Calculated properties

r²SCAN+rVV10 predicts that non-polar orthorhombic (Pbcn) Hf0.75Zr0.25O2 with La on 6.25% of the cation sites and compensating vacancies on 1.56% of the O sites (stress-free, one quasi-random Hf23Zr7La2O63 cell) (remark: not checked against measurements) has a ΔE relative to the polar Pca2_1 phase of 87.0 meV per formula unit.
r²SCAN+rVV10 gives tetragonal (P42/nmc) HfO2 co-doped with 9.38 at.% La and 9.38 at.% V (cation basis) (stress-free, one quasi-random Hf26La3V3O64 cell) (remark: this method missed its lab check; the polar phase is strongly distorted; the tetragonal cell is distorted, and is tetragonal only on average) a ΔE relative to the polar Pca2_1 phase of -25.1 meV per formula unit.
PBEsol predicts that monoclinic P21/c ZrO2 co-doped with Ge (3.12%) and Ti (3.12%) on the cation sublattice (stress-free, one quasi-random Zr30GeTiO64 cell) (remark: not checked against measurements) has a ΔE relative to the polar Pca2_1 phase of -51.2 meV per formula unit.
LDA gives P21/c Hf0.75Zr0.25O2 with 6.25% of the cations replaced by Ba, charge-balanced by O vacancies at 3.12% site concentration (stress-free, one quasi-random Hf23Zr7Ba2O62 cell) (remark: not checked against measurements) a ΔE relative to the polar Pca2_1 phase of -19.2 meV per formula unit.